First-principles data

DFT-PBEsol gives GaAl5N6 (R3) a calculated largest spacing between adjacent energy levels near the Fermi level of 3.563 eV and a calculated E_LUMO − E_HOMO of 3.563 eV.
DFT-PBE gives the (110) ordered Hf0.5Zr0.5O2 surface (I41/a, no. 88) (5.4 Å thin film) a γ_surf of 1.57 J/m2.
revPBE gives the (0001) Ag2Au surface (P-3m1, no. 164) (21.7 Å thin film) a γ_surf of 0.80 J/m2.
LAK predicts that the (001) tetragonal barium peroxide surface (10.1 Å thin film) (remark: doubtful: it includes the strain energy of another functional's geometry) has a γ_surf of 0.38 J/m2.
hybrid DFT (HSE06) predicts that a (110) slab of boron nitride (BN) (F-43m, no. 216) (6.4 Å thin film) has an electron affinity (EA) of 3.82 eV. Measurements on BN (cubic, F-43m) find an electron affinity of -0.3 eV.
DFT-PBE gives AlGa2N3 (Imm2, no. 44) (remark: doubtful: it includes the strain energy of another functional's geometry) a heat of formation of -0.76 eV per atom.
DFT-PBEsol gives V substituting for Cr in rutile CrO2 (P42/mnm) (1 in 8) a DOS within ~0.4 eV of EF of 0.361 states/eV per atom, a cell spin magnetic moment of 15 μ_B and a largest atomic spin magnetic moment of 1.790 μ_B.
DFT-PBE predicts that substitutional Cd on the Ga site in Ga2Sc2Mg (P4/mbm, no. 127) (12.5% Cd substitution) has a DOS within ~0.4 eV of EF of 0.727 states/eV per atom.